Simulation summary

RPBE gives the (001) surface of Sc12ZrAl3 (P4/mmm) an adsorption energy of whole N2 in RPBE of -3.24 eV. RPBE predicts that the (110) surface of NbGaGe (Fdd2) has an adsorption energy of whole N2 in RPBE of -0.42 eV. RPBE gives the (10-14) surface of Gd2NiP2 (P6_3/mmc) an adsorption energy of whole N2 in RPBE of -0.64 eV. RPBE gives the (113) surface of Co3Ni8 (C2/m) an adsorption energy of whole N2 in RPBE of -0.19 eV. RPBE gives the (010) surface of YGe3 (Cmcm) an adsorption energy of whole N2 in RPBE of -0.42 eV. RPBE gives the (001) surface of Ca3Pt4Al7 (C2/m) an adsorption energy of whole N2 in RPBE of -0.10 eV. RPBE predicts that the (114) surface of Ru3Ir5 (I-4m2) has an adsorption energy of whole N2 in RPBE of -0.37 eV. RPBE predicts that the (010) surface of Dy4Sb3Se (Cmmm) has an adsorption energy of whole N2 in RPBE of -0.19 eV. RPBE predicts that the (110) surface of Sr2Ge2Bi (P4/mbm) has an adsorption energy of whole N2 in RPBE of -0.12 eV. RPBE predicts that the (112) surface of CoNi6Al (P4/mmm) has an adsorption energy of whole N2 in RPBE of -0.22 eV. RPBE predicts that the (100) surface of Th4GeAs3 (Pm-3m) has an adsorption energy of whole N2 in RPBE of -0.16 eV. RPBE predicts that the (103) surface of BaAg2Ge2 (I4/mmm) has an adsorption energy of whole N2 in RPBE of -0.09 eV.